Compound  expt.  Method  Elastic constant C44 [GPa]  Poisson's ratio (Hill average)  Longitudinal speed of sound in a polycrystal [km/s]  Transverse speed of sound in a polycrystal [km/s]  Elastic Debye temperature [K]
chalcopyrite CuGaSe2  Debye temperature = 275 K (chalcopyrite)  r2SCAN  43.92  0.299  4.517  2.419  287.8